Calculated properties

MACE-MPA-0 (machine-learned potential) run on ferroelectric LiTaO3 in R3c, (11-20) surface, 10.3 Å film finished: specific surface energy = 1.15 J/m²
PBEsol run on In4GaPAs4 in I-4m2, (100) surface, 4.2 Å film finished: specific surface energy = 0.49 J/m²
PBEsol run on Co2Pd in I4/mmm, (110) surface, 7.4 Å film finished: specific surface energy = 2.31 J/m²
optB88-vdW run on SnGeO4 in P-421m, (100) surface, 6.9 Å film (remark: doubtful: it includes the strain energy of another functional's geometry) finished: specific surface energy = 1.10 J/m²
RPBE run on hexagonal Ag₃As (silver arsenide) in P6₃/mmc, No. 194, (0001) surface, 9.6 Å thick layer (remark: doubtful: it includes the strain energy of another functional's geometry) finished: specific surface energy = 0.42 J/m²
PBE run on La2ScInO6 in P21/c, (010) surface, 11.5 Å film finished: specific surface energy = 1.05 J/m²
MACE-MPA-0 (machine-learned potential) run on NiCoPd in P3m1, (11-20) surface, 5.3 Å film finished: specific surface energy = 1.79 J/m²
PET-OMat-S (machine-learned potential) run on tetragonal Ti₂VN₃(0 0 1) surface in I4/mmm, No. 139, 18.8 Å thick layer finished: specific surface energy = 0.85 J/m²
optB88-vdW run on Al2MnCu in P4/mmm, (110) surface, 6.0 Å film (remark: doubtful: it includes the strain energy of another functional's geometry) finished: specific surface energy = 1.70 J/m²
LDA run on orthorhombic Ga₃PAs₂(0 1 0) surface in Imm2, No. 44, 5.9 Å thick layer finished: specific surface energy = 0.87 J/m²
PBEsol run on corundum-type rhodium sesquioxide(0001) surface, 9.3 Å thick layer (remark: doubtful: it includes the strain energy of another functional's geometry) finished: specific surface energy = 1.50 J/m²
PBEsol run on rocksalt magnesium sulphide(0 0 1) surface in Fm3̄m, No. 225, 10.4 Å thick layer (remark: doubtful: it includes the strain energy of another functional's geometry) finished: specific surface energy = 0.51 J/m²
PBEsol run on ZnSiS3 in Cc, (010) surface, 5.6 Å film finished: specific surface energy = 0.51 J/m²
PET-OMAD-S (machine-learned potential) run on rhombohedral PTaC₂(112̄0) surface in R3m, No. 160, 6.1 Å thick layer (remark: doubtful: the cells may differ in a second way, such as a distortion that only some of them made, so their differences needn't come from the stated change) finished: specific surface energy = 1.87 J/m²
PBE+D3(BJ) run on orthorhombic B₅N₂P₃(0 1 0) surface in Imm2, No. 44, 7.4 Å thick layer (remark: doubtful: it includes the strain energy of another functional's geometry) finished: specific surface energy = 2.14 J/m²
PBEsol run on orthorhombic ordered W₀.₄Mo₀.₆(0 1 0) surface in Fmmm, No. 69, 4.4 Å thick layer finished: specific surface energy = 3.17 J/m²
MACE-MPA-0 (machine-learned potential) run on rhombohedral ZrRuN₂(112̄0) surface in R3̄m, No. 166, 4.9 Å thick layer finished: specific surface energy = 1.61 J/m²
PBEsol run on monoclinic MoP₄ (molybdenum tetraphosphide) in C2/c, No. 15, (0 0 1) surface, 10.8 Å thick layer finished: specific surface energy = 1.18 J/m²
PBEsol+D3 run on orthorhombic Cs₂O (caesium oxide) in Pnnm, No. 58, (0 0 1) surface, 10.5 Å thick layer finished: specific surface energy = 0.52 J/m²
PBE run on monoclinic InGaAlP₃(0 1 0) surface in Cm, No. 8, 8.0 Å thick layer finished: specific surface energy = 0.70 J/m²
MACE-MPA-0 (machine-learned potential) run on orthorhombic NbW(1 0 0) surface in Cmmm, No. 65, 9.6 Å thick layer finished: specific surface energy = 2.98 J/m²
PBE run on tetragonal LaMn₂Si₂(1 0 1) surface in I4/mmm, No. 139, 11.3 Å thick layer finished: specific surface energy = 1.66 J/m²
LDA run on rutile hafnia(1 1 0) surface, 6.8 Å thick layer finished: specific surface energy = 1.11 J/m²
r²SCAN run on TaWN2 in P3m1, (11-20) surface, 4.5 Å film (remark: doubtful: it includes the strain energy of another functional's geometry) finished: specific surface energy = 1.38 J/m²
LDA run on rutile VO2 in P42/mnm, (001) surface, 5.4 Å film finished: specific surface energy = 1.53 J/m²
LDA run on trigonal ordered Mg₀.₅Cd₀.₅S(112̄0) surface in P3m1, No. 156, 8.2 Å thick layer (remark: doubtful: it includes the strain energy of another functional's geometry) finished: specific surface energy = 0.58 J/m²
LDA run on Na3Pb2 in C2/m, (110) surface, 15.2 Å film finished: specific surface energy = 0.40 J/m²
PBE run on TaAsP in C2/m, (100) surface, 8.0 Å film (remark: doubtful: it includes the strain energy of another functional's geometry) finished: specific surface energy = 1.30 J/m²
LDA run on trigonal ordered MgS₀.₅Te₀.₅(112̄0) surface in P3m1, No. 156, 4.3 Å thick layer (remark: doubtful: it includes the strain energy of another functional's geometry) finished: specific surface energy = 0.44 J/m²
PBE run on monoclinic AuInSn(0 0 1) surface in C2/m, No. 12, 17.4 Å thick layer finished: specific surface energy = 0.29 J/m²
PBE run on Mg5S3Te2 in I-4m2, (100) surface, 4.3 Å film finished: specific surface energy = 0.34 J/m²
PBEsol run on cubic LuNiP(1 1 0) surface in F4̄3m, No. 216, 4.1 Å thick layer finished: specific surface energy = 1.50 J/m²